triclinic Ge4SeS3 (P-1) by r2SCAN -> Frohlich coupling (hole) 0.76, Frohlich coupling (electron) 0.49
zinc-blende BeS (F-43m) by r2SCAN -> Frohlich coupling (hole) 0.70, Frohlich coupling (electron) 0.49
trigonal GaAlN2 (P3m1) by r2SCAN -> Frohlich coupling (hole) 1.4, Frohlich coupling (electron) 0.56
triclinic FeSi4P4 (P1) by r2SCAN -> Frohlich coupling (hole) 0.32, Frohlich coupling (electron) 0.17
tetragonal Ca3Al2O6 (I4/mmm) by r2SCAN -> Frohlich coupling (hole) 3.9, Frohlich coupling (electron) 2.7
orthorhombic GeTe (Pnma) by r2SCAN -> Frohlich coupling (hole) 0.18, Frohlich coupling (electron) 0.19
cuprite Cu2O by r2SCAN -> Frohlich coupling (hole) 0.21, Frohlich coupling (electron) 0.19
monoclinic BS2 (P2_1/c) by r2SCAN -> Frohlich coupling (hole) 0.32, Frohlich coupling (electron) 0.20
α-Si3N4 by r2SCAN -> Frohlich coupling (hole) 2.3, Frohlich coupling (electron) 1.1
AlN by r2SCAN -> Frohlich coupling (hole) 1.5, Frohlich coupling (electron) 0.70
HgCd3Te4 (P-43m) by r2SCAN -> Frohlich coupling (hole) 0.83, Frohlich coupling (electron) 0.30
triclinic Ga3AlO6 (P-1) by r2SCAN -> Frohlich coupling (hole) 5.3, Frohlich coupling (electron) 1.4